monoclinic WMg2Na3O6 (C2/m) by HSE06 hybrid DFT → computed band gap 1.8 eV
monoclinic C5H4N2O5Pb (P21/c) by r2SCAN+rVV10 → V_zz(Pb) 6.02 ×10²¹ V/m², η of the EFG at Pb 0.63
orthorhombic Cu2Mg5Ba (Immm) by r2SCAN meta-GGA → Mg–Cu nearest-neighbor distance 2.62 angstrom, Ba–Cu nearest-neighbor distance 3.49 angstrom
orthorhombic IrSr2Si (Amm2) by r2SCAN meta-GGA → reflectance dip wavelength 520 nm, reflectivity at the bottom of the spectral dip 45 %